First-principles data

At the r²SCAN level, B on Si's site next to Sn on Si's site in diamond cubic Si (space group Fd-3m) (charge -1, C3v symmetry, local vibrational mode: the highest of 2, 2-fold degenerate) shows a kinetic energy distribution (KED) fraction for the B atom in the defect of 0.80, a squared amplitude of the normalized mass-weighted eigenvector on a Si atom 2.06 Å from the defect B, largest of 3 such values of 0.07, a fraction of the mode's kinetic energy on a Si atom 2.06 Å from the defect's B atom (2nd largest fraction among 3 such atoms) of 0.07 and a kinetic energy fraction of the mode localised on the 3rd largest contributor of the 3 Si neighbours at 2.06 Å from the defect B of 0.06.
At the r²SCAN level, a defect pair of Al incorporated on the Ga sublattice and a native N interstitial in wurtzite GaN (charge -1, C1 symmetry, local vibrational mode: the 8th highest of 8, in a phonon gap) shows a kinetic energy distribution (KED) fraction for the Al atom in the defect of 0.35, a kinetic energy distribution (KED) fraction for the N atom in the defect of 0.10, a fraction of the mode's kinetic energy on a Ga atom 2.12 Å from the defect's N atom of 0.08, a normalised kinetic energy distribution (KED) weight of the Ga atom contributing more to the mode out of 2 nearby of 0.07, a proportion of the vibrational mode's kinetic energy carried by an N neighbour 1.93 Å away from the Al of the defect (greater share of 2 such neighbours) of 0.06 and a modal KE fraction (N neighbor, 1.49 Å from defect N) of 0.05.
According to r²SCAN, a defect pair of Al incorporated on the Hf sublattice and Si incorporated on the Hf sublattice in o-HfO2 (space group #29) (charge -3, C1 symmetry, local vibrational mode: the 2nd highest of 2) (remark: may lie within the host's longitudinal optical band) has a mode kinetic energy fraction on O at 1.71 Å from the defect's Si of 0.62, a kinetic energy distribution (KED) fraction for the Si atom in the defect of 0.14, a mode kinetic energy fraction on O at 1.97 Å from the defect's Al of 0.05 and a kinetic energy distribution (KED) fraction for the Al atom in the defect of 0.03.
At the r²SCAN level, a defect pair of P incorporated on the Si sublattice and the H interstitial in α-quartz SiO2 (charge 0, C1 symmetry, local vibrational mode: the 4th highest of 6, in a phonon gap) shows a squared amplitude of the normalized mass-weighted eigenvector on a nearby Si atom (smaller value of 2 such atoms) of 0.05 and a kinetic energy distribution (KED) fraction for the H atom in the defect of 0.04.